First-principles data

When the initial complex formed between SiHCl₂OH and H₂O in the gas phase before protolytic cleavage to SiCl₂(OH)₂ and H₂ (singlet) is calculated with ωB97X-D3(BJ), the d(Si–H) for the bond broken by the reaction is 1.47 Å, the Mayer bond order of the Si–H bond broken in the reaction is 0.96, the d(H–O) for the bond broken by the reaction is 0.97 Å, the Mayer bond order of the H–O bond broken in the reaction is 0.98, the Si–O distance (bond formed in the reaction) is 3.39 Å and the Si-O MBO (bond formed on reaction) is 0.05.
When the aqueous cleavage of the Si-O bond of SiF₃-OSi(CH₃)₃ (a cluster model of a silylated oxide or low-k film) by water (3 further explicit waters, in pure water, associative path) is calculated with ωB97M-V/C-PCM//B3LYP-D4 (remark: this method missed its lab check), the G(product complex) − G(separated reactants) at 25 °C is 40.3 kJ/mol.
When cleavage on the (11-22) plane of elemental ruthenium [No. 194] (cut between atomic planes 1.14 Å apart) is calculated with DFT (r2SCAN), the tensile stress across the cleavage plane when rigidly opened by 0.15 Å is 25.2 GPa, the tensile stress across the cleavage plane when rigidly opened by 0.3 Å is 38.3 GPa, the tensile stress across the cleavage plane when rigidly opened by 0.45 Å is 43.4 GPa, the tensile stress across the cleavage plane when rigidly opened by 0.54 Å is 44.1 GPa, the tensile stress across the cleavage plane when rigidly opened by 0.6 Å is 43.8 GPa and the tensile stress across the cleavage plane when rigidly opened by 0.8 Å is 40.8 GPa.
When the B_{C}–Ge_{Si} complex in 4H-carborundum (4H polytype, charge -1, on the C site with 4 Si at 1.89 Å and the Si site with 4 C at 1.89 to 1.90 Å, atom: Si with 1 B at 1.90 Å and 3 C at 1.90 to 1.91 Å, 1.9 Å from the defect) is calculated with HSE06 ΔSCF on r²SCAN geometries (remark: such values missed their lab check; the frozen core may make Si's shifts 10 to 20% too large), the ΔEB(Si 2p) relative to the same site in the perfect lattice is -1.19 eV and the Si 2p core-level shift with respect to the site-averaged pristine bulk value is -1.17 eV.
We ran ωB97M-V/SMD//B3LYP-D4 on Si–O bond cleavage in SiF₃-OSiH₃ (a cluster model of SiO₂) by HF₂⁻ in aqueous solution (2 further explicit waters, etchant at 1 mol/L, associative path) (remark: this method missed its lab check) and found that its ΔG‡ of TS4 (Si–O bond scission) measured from the separated reactants at 25 °C is -26.0 kJ/mol and its G(product complex) − G(separated reactants) at 25 °C is -46.8 kJ/mol.
When an O atom (bonded to 2 In and 2 Zn; 3.15 Å from the defect) at an O vacancy (charge 0; the missing O was bonded to 1 In and 3 Zn; nearest metals In at 1.9 Å, Zn at 2.0 Å, Zn at 2.3 Å, Zn at 2.4 Å and In at 2.9 Å) in amorphous In-Zn oxide (In:Zn = 1:1) is calculated with HSE06 on r²SCAN geometries (remark: such values missed their lab check; a learned potential made the glass; it may ionize in a larger cell; the sign means little, as η is near 1), the ¹⁷O NMR quadrupolar coupling parameter C_Q is -1.78 MHz.
When the reaction MoCp(CO)2(NO)* → MoCp(CO)2* + NO* on Mo(110) precovered with 6.8 O per nm² (1.75 nm² cell) is calculated with harmonic transition-state theory on r²SCAN+rVV10//rev-vdW-DF2 (remark: the same calculation in rev-vdW-DF2 missed its lab check on clean surfaces' barriers; only an estimate, as no saddle converged; may be too fast, as any rise to the separated fragments isn't counted), the log10 of the reactive sticking probability at 300 °C, assuming no blocking by the layer is 0.0.
We ran RPBE//rev-vdW-DF2 on the reaction Ir(EtCp)(chd)* + O* → Ir(cyclo[C(CHCH3)CHCHCHCH])(chd)* + OH* on Ir(111) precovered with 7.4 O per nm² (1.61 nm² cell, chd: 1,3-cyclohexadiene) (remark: it binds differently on the clean surface; the clean surface's cell may differ in width) and found that its ETS(covered) − ETS(clean), both relative to the gas phase is 0.14 eV.
When the Zr_{Hf}–Zr_{Hf} complex in monoclinic hafnium dioxide (charge -1, spin 1/2, about C1 symmetry, nucleus: O with 2 Hf at 2.11 to 2.25 Å and 2 Zr at 2.15 to 2.21 Å, 2.21 Å from the atom with the most spin) is calculated with hybrid DFT (HSE06), the smallest-magnitude principal value of the ¹⁷O hyperfine tensor is 5.80 MHz, the ¹⁷O HFC principal value Aii (second largest in magnitude) is 7.96 MHz, the principal component of A(¹⁷O) with the largest absolute value is -11.6 MHz and the core contribution to the ¹⁷O Fermi contact term is 2.99 MHz.
When an ordered monolayer of the carboxylic acid C11H5F17O2 (R-COOH → RCOO* + ½ H2, R = 1H,1H,2H,2H-perfluorodecyl) on pristine Ti(0001) (2.25 molecules per nm², 1 per cell) is calculated with rev-vdW-DF2 (remark: this kind of calculation missed its lab check; r2SCAN+rVV10's magnetism here may be an artefact; a carboxylate has bent over, and binds through its carbon too; without spin, though the layer may be magnetic), the monolayer thickness d between the uppermost atoms of the uncoated substrate and of the molecules, neglecting H is 10.4 Å.
We ran PBE0-D3(BJ) on r²SCAN+rVV10 geometries on one H2 molecule in amorphous As2Se3 (at one cell's lowest site, centred 3.09 Å from the nearest atom of the undisturbed glass, closest contact H to As 3.01 Å) (remark: not checked against measurements; a learned potential made the glass) and found that its binding energy of the dissolved species in the host (free gas as zero, negative if bound) is -0.14 eV.
We ran DD-PBE0 on r²SCAN geometries on an interstitial Cs atom in porous organosilicate glass (SiCOH) with two methyls per three Si atoms (charge +1, mean over cells) (remark: not checked against measurements; the glass is a bond-switching model; a saddle is unconfirmed) and found that its migration energy barrier to a distance of 10 Å, referenced to the lowest site is 0.55 eV.
We ran r²SCAN with half a core hole on an O atom (neighbours Zn at 1.92 Å (which has 4 O), Zn at 1.95 Å (4 O), In at 2.02 Å (5 O)) in amorphous 1:1:2 indium-gallium-zinc oxide (defect-free, quenched sample 5, 1 eV broadening, energy scale calibrated to ZnO's measured peak) (remark: such values missed their lab check; a learned potential made the glass) and found that its leading-edge position of the O K-edge XAS at σ_abs = 0.25 Mb is 530.82 eV, its centre of gravity of the oxygen K-edge X-ray absorption spectrum over 528–548 eV is 538.80 eV, its E_peak (O K-edge XAS, peak 1 of 4) is 532.5 eV, its position of the 2nd of 4 oxygen K-edge absorption peaks is 534.7 eV, its O K-edge XANES peak position (peak 3 of 4) is 538.2 eV and its energy of the 4th of 4 peaks in the oxygen K-edge X-ray absorption spectrum is 543.5 eV.
When an O atom (of a hydroxyl; neighbours Ga at 1.87 Å (which has 4 O), Zn at 2.16 Å (5 O); H at 0.971 Å; 0.97 Å from the defect) at interstitial H (charge -1; as a hydroxyl; nearest metals Ga at 2.3 Å, Zn at 2.6 Å, Zn at 2.7 Å, Ga at 2.7 Å and Ga at 3.4 Å) in a-Ga-Zn-O (cation ratio Ga:Zn = 1:5) is calculated with LAK on r²SCAN geometries (remark: such values missed their lab check; a learned potential made the glass; metals trap two of the electrons, and in HSE06 such forms are almost never as stable as charge +1), the ¹⁷O NMR quadrupolar coupling parameter C_Q is -6.85 MHz and the asymmetry ηQ of the quadrupole coupling tensor is 0.45.
We ran harmonic transition-state theory on optB88-vdW//rev-vdW-DF2 on the elementary step cyclo[CCCH₂CHCHCHCHCH₂]* → cyclo[CCCH₂CHCHCHCHCH]* + H* on the Al/Cu-terminated θ-CuAl₂(101) surface (remark: the same calculation in rev-vdW-DF2 missed its lab check on barriers) and found that its log10 of the forward rate coefficient in s⁻¹ at 200 °C is 3.1, its log10 of the forward rate coefficient in s⁻¹ at 300 °C is 5.0, its log10 of the forward rate coefficient in s⁻¹ at 400 °C is 6.4 and its 300 °C reverse rate constant per site at unit coverages, log10(k/s⁻¹) is 1.7.
We ran HISS on As on O's site in monoclinic ZrO2 [P21/c] (on the O site with 3 Zr neighbours at a mean 2.09 Å, net spin 0 μB at charge +3 and 1 μB at charge +2, in a metastable form at charge +3) (remark: it has rearranged away from the named sites; one charge is never the lowest (negative U); such values missed their lab check) and found that its emission linewidth at 0 K for electron capture by the +3 charge state is 0.44 eV.
When a Zn atom (bonded to 5 O; 3.23 Å from the defect) at interstitial H (charge +1; as a hydroxyl; nearest metals Ga at 2.4 Å, Zn at 2.6 Å, Ga at 2.6 Å, Zn at 3.1 Å and Ga at 3.1 Å) in a-Ga-Zn-O (cation ratio Ga:Zn = 5:1) is calculated with HSE06 on r²SCAN geometries (remark: such values missed their lab check; a learned potential made the glass; includes a lasting rearrangement of the glass), the C_Q (e²qQ/h) of ⁶⁷Zn is -16.8 MHz.
We ran RPBE on a regular Si-O bond near the interface of nitrided SiO₂ on the Si(001) surface (0.9 Å into the amorphous SiO2 from interface 1, total charge 0, reaction: among the atoms of Si-O + HF, a step that breaks F-H and forms Si-F and O-H) (remark: one path at one site in one model; not checked against measurements) and found that its initial-state energy on the reaction path, measured from the bare neutral site and isolated HF is 0.05 eV and its final-state energy relative to the isolated neutral site and gas-phase HF is 1.31 eV.
We ran RPBE-D3//r²SCAN+rVV10 on CF₂ on (2×2)-reconstructed GaAs(100) terminated in As–S bonded pairs (coverage 0.78 per nm², reacted: its C on 1 As and 1 S, inserted into a surface bond, and in the surface 1 As-S bond opened) (remark: not checked against measurements; other products may be lower) and found that its energy change on reactive adsorption of the gas-phase molecule (negative if exothermic) is -1.67 eV.
We ran ωB97X-D3(BJ) on the reactant complex of the gas-phase protolysis TaBr3F2 + HF → TaBr2F3 + HBr (singlet) and found that its d(Ta–Br) for the bond broken by the reaction is 2.52 Å, its Mayer bond order of the Ta–Br bond broken in the reaction is 0.92, its d(H–F) for the bond broken by the reaction is 0.95 Å, its Mayer bond order of the H–F bond broken in the reaction is 0.88, its Ta–F distance (bond formed in the reaction) is 2.40 Å and its Ta-F MBO (bond formed on reaction) is 0.24.
When a Ga atom (bonded to 5 O; 3.80 Å from the defect) at interstitial H (charge -1; as H on metal; nearest metals In at 1.8 Å, Zn at 2.5 Å, Ga at 2.9 Å, In at 3.1 Å and Ga at 3.1 Å) in amorphous InGaZnO₄ cooled from the melt at 3 K/ps is calculated with DFT (r2SCAN) (remark: not checked against measurements; a learned potential made the glass; usually not the lowest form at this charge; includes a lasting rearrangement of the glass; without the cell's charged background, about 0.2 eV higher per unit of positive charge; with the core hole its sign may differ), the initial-state chemical shift of the Ga 1s binding energy from its mean in the defect-free film is -0.18 eV and the initial-state gallium 1s core-electron binding energy minus that of the same atom without the defect is 0.06 eV.
When a surface Ti atom (bonded to 5 N, and to C of the adsorbate; 0.1 Å above the adsorbate-free surface's top heavy atom; one of 2 alike) beside intact adsorbed C2H2 on TiN(100) (clean surface) (coverage 0.86 per nm²) is calculated with r²SCAN ΔSCF on r²SCAN+rVV10 geometries (remark: its lab check passed, but had no case like this), the binding energy offset of the titanium 2p3/2 photoemission peak from the substrate's own peak is 0.29 eV, the initial-state term of ΔEB(Ti 2p3/2) relative to the substrate line is 0.24 eV and the ΔBE_final(Ti 2p3/2) vs. substrate peak is 0.05 eV.
We ran DFT (r2SCAN) on a Ga atom (bonded to 4 O; 2.57 Å from the defect) at interstitial H (charge -1; as a hydroxyl; nearest metals Ga at 2.6 Å, In at 2.7 Å, Ga at 2.8 Å, Ga at 2.9 Å and Ga at 3.2 Å) in amorphous In-Ga oxide (In:Ga = 1:5) (remark: such values missed their lab check; a learned potential made the glass; metals trap two of the electrons, and in HSE06 such forms are almost never as stable as charge +1; includes a lasting rearrangement of the glass) and found that its ⁷¹Ga quadrupolar coupling constant C_Q is -12.9 MHz and its asymmetry ηQ of the quadrupole coupling tensor is 0.75.
When the conversion of SiF₃(SiH₂SiH₃) and H₂O₂ to SiF₃(OSiH₂SiH₃) and H₂O in an aqueous medium (undissociated molecules at 1 mol/L in pure water, no explicit solvent) is calculated with ωB97M-V/C-PCM//B3LYP-D4 (remark: checked against only a few measurements), the Gibbs free energy change for the reaction at 25 °C is -527.4 kJ/mol.